Compound, Space group, Case, Theory, Result
Al4P3As, I-42m, -, rSCAN, bulk modulus K 87 GPa
rhombohedral AlO6Y3, #146, ε_biax = -0.8% in the (0001) plane, HSE06@PBE, calculated VBM–CBM gap 6.54 eV